First-principles data

1. MoSeS [P-3m1]: a calculation of masses (PBEsol's bands fitted to HSE06's, without spin-orbit coupling) assured DOS mass m_d* for electrons from HSE06 2.27 m₀
2. PbS [Cmcm]: a calculation of masses (PBEsol's bands fitted to HSE06's, with spin-orbit coupling) assured DOS mass m_d* for electrons from HSE06 0.33 m₀
3. LiBeSb [P63mc]: a calculation of masses (PBEsol's bands fitted to HSE06's, with spin-orbit coupling) assured DOS mass m_d* for electrons from HSE06 1.38 m₀